DFT results

DFT-HSE06 run on SiZn4 in I4/m finished: ΔHf = 0.18 eV atom⁻¹
DFT-PBEsol run on As3Cd2PPbSi in P1 finished: bulk modulus B0 = 59 GPa
DFT-r2SCAN run on pyrite-type O2Si finished: unit cell dimension a = 4.443 Å, ρ = 4.550 g/cm³, average nearest-neighbor distance = 1.816 Å, shortest center-to-vertex distance in the Si coordination polyhedron = 1.816 Å, d_max from Si to its first coordination shell = 1.816 Å; vs experimental value: O2Si (γ-tridymite (orthorhombic)): density 2.26 g/cm³ (293 K)
DFT-HSE06 run on HfIn3 in Fmmm finished: electronic DOS in a window of about ±0.4 eV centered on the Fermi energy = 0.286 states/eV per atom